DFT results

CsYCdS3 (#63)
functional: r²SCAN+rVV10
formation energy: -1.7 eV per atom

C19H18O (C2)
functional: r²SCAN+rVV10
formation energy: -0.1 eV per atom

TaRh2Zn (Fm-3m)
functional: r²SCAN
formation energy: -0.6 eV per atom

Co5Al (Cmmm)
functional: r²SCAN
formation energy: -0.1 eV per atom